Simulation summary

[r²SCAN] F-43m AlAs containing 3.4×10²⁰ cm⁻³ of Ge_Al defects (1.56% of Al sites), periodic charge-neutral doping, pristine r2SCAN lattice constants, SOC not included (remark: not checked against measurements): mean energy of the minority-spin Ge s level in the conduction band (above the valence band edge) = 1.86 eV, bottom of the minority-spin Ge s level in the conduction band (above the valence band edge) = 1.58 eV, top of the minority-spin Ge s level in the conduction band (above the valence band edge) = 1.94 eV, filling of the minority-spin Ge s level in the conduction band = 17 %, share on Ge of the minority-spin Ge s level in the conduction band = 29 %